Calculations on an O atom (neighbours Ga at 1.99 Å (which has 5 O), Zn at 2.00 Å (4 O), In at 2.27 Å (6 O), In at 2.44 Å (6 O); H at 2.19 Å; 2.2 Å from the defect) at interstitial H (charge 0; as H on metal; nearest metals Zn at 1.7 Å, Ga at 2.2 Å, Ga at 2.7 Å, In at 2.9 Å and Zn at 3.2 Å) in InGaZnO₄ (amorphous, quench rate = 3 K/ps) with r2SCAN meta-GGA (remark: a learned potential made the glass; this form is never the stable one in HSE06) yield an isotropic ¹⁷O hyperfine coupling of -68.0 MHz, a principal ¹⁷O hyperfine value (smallest in size) of -32.0 MHz, a principal ¹⁷O hyperfine value (middle in size) of -32.0 MHz and a principal ¹⁷O hyperfine value (largest in size) of -140 MHz.
Calculations on the reaction [C4H10O3P]H* + Hf(NMe2)4 → [C4H10O3P]Hf(NMe2)3* + HNMe2 (Hf(NMe2)4 = tetrakis(dimethylamido)hafnium) at a full inhibitor layer of butylphosphonic acid (bound by BuPO3H2 + OH* → PC4H10O3* + H2O; 4.5 per nm²) on hydroxylated monoclinic ZrO2(-111), with 4.5 bridging OH per nm² (1.33 nm² cell, gas at 10 Pa) with transition-state theory on r²SCAN+rVV10 (remark: not checked against measurements; an unconfirmed saddle; the reference layer relaxed to a lower form; with estimated vibrations) yield a Arrhenius activation energy of the reaction from the adsorbed state (250 °C) of 0.42 eV, a log10 of the prefactor of the reaction from the adsorbed state in s⁻¹ (250 °C) of 9.9, a log10 of the rate constant of the reaction from the adsorbed state in s⁻¹ (250 °C) of 5.8 and a log10 of the reaction probability per collision (250 °C) of -7.0.
With B2GP-PLYP-D3(BJ)//ωB97X-D3(BJ), we obtain for the NO⁻ + W DEA channel of gaseous W(NO) (remark: not checked against measurements; a ground state's spin is unsure) a thermochemical threshold energy at 0 K of 2.84 eV.
Calculations on Be migration by the interstitial mechanism in β-Ga2O3 (space group C2/m) (path: the lowest for long-range travel along one line, charge +2) with DFT (PBEsol) (remark: not checked against measurements) yield a lowest principal value of the saddle's elastic dipole less the ground state's orientation average (positive if it expands the crystal) of -1.4 eV, a middle principal value of the saddle's elastic dipole less the ground state's orientation average (positive if it expands the crystal) of 1.5 eV and a highest principal value of the saddle's elastic dipole less the ground state's orientation average (positive if it expands the crystal) of 5.7 eV.
With r²SCAN+rVV10//rev-vdW-DF2, we obtain for Al(EtCp)(CH3)2 adsorbed on Al/Ir-terminated IrAl(110) (remark: the same calculation in rev-vdW-DF2 missed its lab check) an adsorption energy (negative if bound) of -3.75 eV and a formation energy (against Al(s), CH4(g) and H2(g)) of 5.46 eV.
Calculations on oxygen vacancy in amorphous In–Ga–Zn–O (In:Ga:Zn = 2:3:1) (number of atoms: 174, sample index: 1, Fermi level: CBM, reference: ½O₂) with DD-PBE0 (remark: a learned potential made the glass; not checked against measurements) yield a formation energy at the most stable site (charge +2) of 2.99 eV and a formation energy at the most stable site (charge 0) of 2.59 eV.
With PBE0-D3(BJ), we obtain for gaseous SbCl2(SH) a dipole moment of 1.75 D, a HOMO energy of -8.00 eV, a calculated HOMO-LUMO gap of 6.11 eV, a zero-point energy of 29.9 kJ/mol, a standard entropy at 298 K of 359 J/(mol K) and a harmonic wavenumber of the strongest infrared band of 351 cm-1.
Calculations on vacancy-mediated migration of Al in MoC (space group P6̄m2, #187) (replacing molybdenum, paired with a vacancy on the Mo sublattice, rich limits from elemental solids or vacancy formation energy falling to zero, secondary compounds ignored) with optB86b-vdW on r²SCAN geometries (remark: the same calculation in r2SCAN missed its lab check; diffusion in real samples may be far faster) yield an activation energy of diffusion with equilibrium vacancies (Mo-rich) of 8.34 eV and an activation energy of diffusion with equilibrium vacancies (C-rich) of 7.89 eV.
With RPBE//r²SCAN+rVV10, we obtain for the removal of one surface atom as Cu(g) on Cu(100) slab, initially bare, with Cl surface coverage of 1.0 atoms per square nanometre (A = 1.01 nm² per surface cell) (remark: not checked against measurements; an upper bound) a removal energy (at the easiest site found, with any ligands taken from the surface) of 3.23 eV.
With scalar-relativistic CCSD(T), we obtain for an isolated neutral Na–Xe atom pair (lowest electronic state found, relative to the separated-atom limit) (remark: not checked against measurements) an interaction energy (1.2 Å apart) of 51.10 eV, an interaction energy (1.3 Å apart) of 36.91 eV, an interaction energy (1.4 Å apart) of 27.13 eV, an interaction energy (1.5 Å apart) of 20.03 eV, an interaction energy (1.6 Å apart) of 14.74 eV and an interaction energy (1.8 Å apart) of 7.848 eV.
Calculations on the gas-phase dissociative ionization e⁻ + RuO(OH) → RuO⁺ + OH + 2 e⁻ with B2GP-PLYP-D3(BJ)//ωB97X-D3(BJ) (remark: not checked against measurements; a ground state's spin is unsure) yield a thermochemical threshold energy at 0 K of 12.28 eV.
With transition-state theory on PBE0-D3(BJ) on r²SCAN+rVV10 geometries, we obtain for one He atom in TiO₂ glass (remark: not checked against measurements; a learned potential made the glass; uncertain by an order of magnitude or more; a real film may be far more permeable; in some cells what the saddle joins is unconfirmed, or the barrier is only a lower bound for its path) a log10 of the permeability in mol/(m s Pa) (dilute gas, 25 °C, median over 5 cells) of -35.8, a log10 of the permeability in mol/(m s Pa) (dilute gas, 200 °C, median over 5 cells) of -27.5 and a log10 of the permeability in mol/(m s Pa) (dilute gas, 400 °C, median over 5 cells) of -23.3.